First-principles data

orthorhombic NiAu2CuSn2 (#71), +2.25% uniaxial strain along [001] | WC | density of states within about 0.2 eV of the Fermi level: 0.430 states/eV per atom
tetragonal Sc4HfNbCo6 (#139) | DFT-HSE06 | density of states within about 0.4 eV of the Fermi level: 0.347 states/eV per atom | spin polarisation near the Fermi level: 30.58 % | largest spin moment on one atom: 1.617 μB
orthorhombic YPtAg (#63) | PET-OMat-S (machine-learned potential) | lowest optical phonon at the zone centre (negative if imaginary): 64.39 cm⁻¹
cubic BaCaAuP (#216) | PET-OMAD-S (machine-learned potential) | lowest optical phonon at the zone centre (negative if imaginary): 71.59 cm⁻¹ | mean lattice thermal conductivity at 300 K: 0.769 W/(m K) | mean lattice thermal conductivity at 300 K with a single isotope of each element: 0.770 W/(m K)